When a (0 1 1)-oriented surface of HfGe7Si4Se24 (P1) is calculated with r2SCAN+rVV10, the E_surf is 0.55 J m-2. When a (01-15)-oriented surface of SrBiAlTiO6 (R3) is calculated with r²SCAN, the E_surf is 1.20 J m-2.